DFT results

Q: What does ωB97X-D3(BJ) give for the reactant complex of the gas-phase oxidative addition Rh(C2H4)Cp + H2S → RhH(C2H4)Cp(SH) (spin-zero state)?
A: The S–H distance (bond broken in the reaction) is 1.35 Å, the bond order (Mayer) of the S–H bond broken on going from reactants to products is 0.94, the distance between the Rh and S atoms that become bonded in the reaction is 2.28 Å, the Mayer bond order for the rhodium–sulfur bond established in the course of the reaction is 0.68, the distance between the Rh and H atoms that become bonded in the reaction is 3.00 Å and the Mayer bond order for the rhodium–hydrogen bond established in the course of the reaction is 0.00.